{"formula": "ZrTiSi2Se2", "sg": "P4mm", "case": "neutral Zr vacancy, 48-atom cell, from the pure elements", "xc": "LDA", "remark": "doubtful: it includes the strain energy of another functional's geometry", "formation energy [eV]": 5.07}
{"formula": "Zr6IrSn2", "sg": "P-62m", "case": "Sb substituting for Sn, 1 in 6", "xc": "HSE06", "DOS within ~0.4 eV of EF [states/eV per atom]": 0.705}
{"formula": "Ag₄AlIn₃Se₈", "sg": "C2", "xc": "HSE06", "ΔH_mix relative to AgInSe₂ (I4̄2d) and AgAlSe₂ (I4̄2d) [meV/atom]": 3.641}
{"formula": "FrLuSe₂ (112̄0)", "sg": "R3̄m", "case": "d_slab = 4.1 Å", "xc": "r2SCAN+rVV10", "γ_surf [J/m^2]": 0.41}